[PBEsol+DMFT] hexagonal S1 Te1 Ti1 (space group No. 187), same cell size and shape as MoSTe: highest long-lived on-site d-electron moment in the paramagnetic (PM) phase = 0.292 μB, largest instantaneous d-shell moment m_inst = 1.656 μB, quasi-particle mass in units of the bare band mass = 1.159
[PBEsol+DMFT] orthorhombic Al6 Fe3 Hf1 Ti2 (space group No. 44), same cell size and shape as HfTi2Ru3Al6: highest long-lived on-site d-electron moment in the paramagnetic (PM) phase = 0.201 μB, largest instantaneous d-shell moment m_inst = 1.817 μB
[PBEsol+DMFT] cubic Na2 Rh1 (space group No. 225), under 4 GPa pressure: highest long-lived on-site d-electron moment in the paramagnetic (PM) phase = 0.482 μB, largest instantaneous d-shell moment m_inst = 0.942 μB, quasi-particle mass in units of the bare band mass = 2.122
[PBEsol+DMFT] cubic Ni5 V1 (space group No. 216), same cell size and shape as ZrNi5: highest long-lived on-site d-electron moment in the paramagnetic (PM) phase = 0.563 μB, largest instantaneous d-shell moment m_inst = 2.172 μB, quasi-particle mass in units of the bare band mass = 1.860